{"compound": "BCl2 on the bare copper (111) surface", "system": "molecularly adsorbed at 1.14 per nm²", "method": "r2SCAN+rVV10", "remark": "a lower site may have been missed", "min. d(Cl–Cu), adsorbate Cl to surface Cu [Å]": 2.72, "min. d(B–Cu), adsorbate B to surface Cu [Å]": 2.09, "largest B-Cl bond length change upon adsorption [Å]": 0.087}